DFT results

crystal & case & functional & remark & quadrupole coupling C_Q of ¹⁷O [MHz] \\
\hline
amorphous InGaZnO4 & O atom (bonded to 1 In and 3 Ga; 2.39 Å from the defect) at interstitial H (charge -1; as H on metal; nearest metals Ga at 1.6 Å, Ga at 2.6 Å, In at 2.7 Å, Zn at 2.9 Å and Ga at 3.0 Å) & LAK on r2SCAN geometries & such values missed their lab check; a learned potential made the glass; usually not the lowest form at this charge & -1.64 \\